Calculated properties

[AM05] Ag2Ga2S3Te (No. 5), +1.5% (010) biaxial strain, out-of-plane dimension fixed: elastic strain energy = 3.745 meV atom⁻¹, average in-plane stress (tensile positive) = 1.812 GPa
[MACE-MPA-0 (machine-learned potential)] Ba2ZrTiO6 (No. 225), -0.75% axial strain in the [111] direction: elastic strain energy = 0.578 meV atom⁻¹, stress along the uniaxial loading direction (positive for tension) = -1.737 GPa
[PET-MAD-S 1.6+D3(BJ) (machine-learned potential)] β-divanadium pentoxide, +1.2% axial strain in the [100] direction: elastic strain energy = 0.619 meV atom⁻¹, stress along the uniaxial loading direction (positive for tension) = 1.399 GPa
[r²SCAN] LuAgSSe (R-3m), -3% biaxial strain in the (11-20) plane: elastic strain energy = 8.476 meV atom⁻¹, average in-plane stress (tensile positive) = -2.073 GPa
[MACE-MPA-0+D3(BJ) (machine-learned potential)] Sn3SSe5 (R3), +2.4% shear strain between [1-100] and [11-20]: elastic strain energy = 1.464 meV atom⁻¹, shear component of the stress tensor = 0.780 GPa
[PET-MAD-S 1.6+D3(BJ) (machine-learned potential)] CsPb2F5 (No. 139), -1.6% axial strain in the [100] direction: elastic strain energy = 1.154 meV atom⁻¹, stress along the uniaxial loading direction (positive for tension) = -1.178 GPa
[GGA-PBEsol] Mg2Ga3AlO8 (No. 160), ε_biax = -1.5% in the (0001) plane: elastic strain energy = 5.568 meV atom⁻¹, average in-plane stress (tensile positive) = -5.990 GPa
[SCAN+rVV10] FrInO2 (No. 122), -1% axial strain in the [100] direction: elastic strain energy = 0.534 meV atom⁻¹, stress along the uniaxial loading direction (positive for tension) = -0.718 GPa